{"compound": "Y2MnCu4As3", "space_group": "P-4m2", "method": "HSE", "magnetic moment per atom [μ_B/atom]": 0.46}